{"compound": "ordered Cu2ZnSiSe2.5S1.5", "space_group": "P1", "system": "strained +4.5% in shear between [001] and [100]", "method": "GW (G₀W₀@HSE06)", "calculated energy gap [eV]": 2.2}
{"compound": "Bi2O3", "space_group": "R-3c", "method": "hybrid DFT (HSE06)", "calculated energy gap [eV]": 3.4, "measured": "Bi2O3 (α, monoclinic, P21/c): band gap 2.85 eV"}
{"compound": "calcium peroxide", "space_group": "C2/c", "system": "(001) biaxial strain, ε = -1.5%", "method": "r2SCANh", "calculated energy gap [eV]": 4.7}
{"compound": "Pd7Te", "space_group": "Fm-3m", "method": "HSE12", "calculated energy gap [eV]": 0.0}
{"compound": "Al2InN4Y", "space_group": "I-4", "method": "hybrid DFT (HSE06)", "calculated energy gap [eV]": 3.1}
{"compound": "CuGaSTe", "space_group": "I2_12_12_1", "system": "lattice parameters set to CuAlSTe values", "method": "hybrid DFT (HSE06)", "calculated energy gap [eV]": 1.4}
{"compound": "stannite-type CCdTS", "system": "+2.4% [001] uniaxial strain, lateral dimensions fixed", "method": "LAK", "calculated energy gap [eV]": 0.5, "measured": "unstrained Cu2CdSnS4 (tetragonal, I-42m): band gap 1.4 eV"}
{"compound": "Ca4AsP11", "space_group": "P1", "method": "DFT (LDA)", "calculated energy gap [eV]": 1.0}
{"compound": "CaO4Ru", "space_group": "I4_1/a", "system": "(001) biaxial strain, ε = -0.5%", "method": "hybrid DFT (HSE06)", "calculated energy gap [eV]": 2.0}
{"compound": "ordered Ga0.625Al0.375P", "space_group": "P3m1", "system": "lattice parameters set to Ga5Al3As8 values", "method": "DSH", "calculated energy gap [eV]": 2.2}
{"compound": "Al4ScW2", "space_group": "I4/mmm", "method": "MS1", "calculated energy gap [eV]": 0.0}
{"compound": "Ir2MgMo", "space_group": "P4/mmm", "method": "hybrid DFT (HSE06)", "calculated energy gap [eV]": 0.0}
{"compound": "Ag3Pt", "space_group": "C2/m", "method": "hybrid DFT (HSE06)", "calculated energy gap [eV]": 0.0}
{"compound": "cadmium telluride", "space_group": "R3m", "method": "hybrid DFT (HSE06)", "calculated energy gap [eV]": 1.6, "measured": "CdTe (F-43m): band gap 1.5 eV (bulk)"}
{"compound": "dirubidium oxide", "space_group": "P4_2/mnm", "method": "hybrid DFT (HSE06)", "calculated energy gap [eV]": 1.3}
{"compound": "Mn3Sn", "space_group": "Fm-3m", "method": "PBEsol+DMFT", "remark": "not the ground state", "calculated energy gap [eV]": 0.0, "measured": "Mn3Sn (P63/mmc): band gap 0 eV (a metal, no gap)"}
{"compound": "ordered Mg0.5Cd0.5SiSb0.5P1.5", "space_group": "P1", "method": "HISS+SOC", "calculated energy gap [eV]": 1.9}
{"compound": "AlCoSb", "space_group": "F-43m", "method": "hybrid DFT (HSE06)", "calculated energy gap [eV]": 0.0}
{"compound": "ordered Hf0.5Zr0.5GeO4", "space_group": "I-4m2", "method": "DSH", "calculated energy gap [eV]": 7.7}
{"compound": "A15 AuTa3", "space_group": "Pm-3n", "system": "[001] axis strained uniaxially by +0.5%", "method": "HSE12s", "calculated energy gap [eV]": 0.0, "measured": "unstrained AuTa3 (A15, Pm-3n): band gap 0 eV (a metal, no gap)"}
{"compound": "ordered In0.25Ga0.75Te0.5Se0.5", "space_group": "R3m", "system": "(0001) biaxial strain, ε = -1%", "method": "HSE06+D3(BJ)", "calculated energy gap [eV]": 1.0}
{"compound": "Sr2AlSbO6", "space_group": "I4/m", "method": "SCAN0", "calculated energy gap [eV]": 5.6}
{"compound": "W4TeSe7", "space_group": "Cm", "method": "optB88-vdW", "calculated energy gap [eV]": 1.0}
{"compound": "AlCaGa3", "space_group": "I4mm", "method": "hybrid DFT (HSE06)", "calculated energy gap [eV]": 0.0}